First-principles data

* tetragonal (P42/nmc) Hf0.5Zr0.5O2 with Sb on 18.8% of the cation sites and compensating vacancies on 4.69% of the O sites, stress-free, one quasi-random Hf13Zr13Sb6O61 cell: r²SCAN+rVV10 (remark: not checked against measurements; the tetragonal cell is distorted, and is tetragonal only on average) shortest edge of the pseudocubic cell 5.130 Å, middle edge of the pseudocubic cell 5.163 Å, longest edge of the pseudocubic cell 5.176 Å